Simulation summary

According to DFT (PBEsol), neutral V_C (next to 5 Hf and 1 Ti) in tetragonal TiHf₂C₂N (space group I4mm, tetragonal) (vs. pure elements, 30 atoms/cell) has a formation energy of 1.23 eV.
At the DFT (PBE) level, the (010) surface of GeSi2N4 (space group P21/m) (6.0 Å film) shows a computed smallest direct gap of 1.534 eV.
According to DFT (PBE), the (100) face of tetragonal ZrGeO₄ (space group I-4m2, tetragonal) (t_film = 7.6 Å) has an ionization energy of 6.61 eV.
At the rev-vdW-DF2 level, B_Ge in rhombohedral GeSb₂Te₄ (space group R3m, rhombohedral) (site fraction 1/4) shows a substitution energy of 2.30 eV.
According to DFT (PBEsol), neutral V_Ge (site 1 of 3) in triclinic SiGe₃N₄O₂ (space group P1, triclinic) (vs. pure elements, 30 atoms/cell) has a formation energy of 10.22 eV.
At the DFT (PBE) level, the (11-20) face of rhombohedral NiCoO₂ (space group R-3m, rhombohedral) (t_film = 5.6 Å) shows a work function of 4.37 eV.
At the rSCAN level, a neutral Ru vacancy in SrRuO3 (space group Cmcm) (30-atom cell) shows a density of states within about 0.4 eV of the Fermi level of 0.641 states/eV per atom.
According to DFT (PBEsol), Nb_Zr in t-ZrO₂ (site fraction 1/8) (remark: doubtful) has a largest spin moment on one atom of 0.428 μB.
According to PBE+D3(BJ), As substituting for Se (site 4 of 4) in TaSSe (space group P3m1) (1 in 12) has a substitution energy of 1.62 eV.
According to r2SCAN+rVV10, L12 Ag3Au (space group Pm-3m) has a bulk modulus of 126 GPa.
According to PBE+D3, the (010) face of monoclinic SrCa₃O₄ (space group C2/m, monoclinic) (t_film = 8.6 Å) has an electron affinity of 1.35 eV.
According to DFT (PBEsol), neutral V_Ti (12-fold site) in orthorhombic Ti₂CSi (space group Pmm2, orthorhombic) (biaxially strained by +0.8% in the (001) plane (ordered-cell indices), supercell of 32 atoms) has a density of states within about 0.4 eV of the Fermi level of 0.651 states/eV per atom.
At the DFT (r2SCAN) level, W_Re in hexagonal ReB₂ (site fraction 1/8) shows a density of states within about 0.4 eV of the Fermi level of 0.212 states/eV per atom.
According to GFN1-xTB (tight binding), hexagonal SnSi (space group P6₃mc, hexagonal) has a volume of 27.5 Å³/atom.
According to DFT (PBEsol), neutral Hᵢ in hcp Pd (space group P6₃/mmc, hexagonal) (vs. pure elements, 36 atoms/cell) has a formation energy of -0.32 eV.
According to HSE06@PBE, a 2D slab of InGaS₂ (remark: doubtful) has an ionization energy of 6.88 eV.
At the SCAN level, As_Se (site 2 of 4) in orthorhombic MgCd₄SSe₄ (space group Imm2, orthorhombic) (dopant: As, 25%) shows a computed gap between filled and empty levels of 0.000 eV.
According to PET-OMat-S (machine-learned potential), the (101) surface of LaCo2As2 (space group I4/mmm) (3.8 Å film) has a surface energy of 0.95 J/m2.
According to HSE06@PBE, a (10-10) film of ZnS (about 13 Å thick, with Te for the outermost S) has an electron affinity of 3.40 eV.
At the DFT (PBEsol) level, InGa4PSb4 (space group Cm) shows a lowest optical phonon at the zone centre (negative if imaginary) of 34.74 cm⁻¹.
According to DFT (PBE), a (010)-oriented slab of ScInN₂ (thickness ~9 Å, Y replacing the outermost Sc atoms) has an ionization energy of 3.43 eV.
At the hybrid DFT (HSE06) level, neutral V_W (next to 6 S) in trigonal W₂S₃Te (space group P3m1, trigonal) (calculated in a cell of 24 atoms) (remark: doubtful: the step to a band edge, which was taken from another method's bands, may not hold here) shows a computed gap between filled and empty levels of 0.000 eV.
According to LDA (VWN), a 2D slab of trigonal Sc₂Ge₂S₅ (space group P-3m1, trigonal) (1-layer-thick film) has a computed band gap of 0.98 eV.
At the DFT (PBEsol) level, the (010) face of orthorhombic In₂GaPAs₂ (space group Imm2, orthorhombic) (t_film = 8.3 Å) shows an electron affinity of 4.09 eV.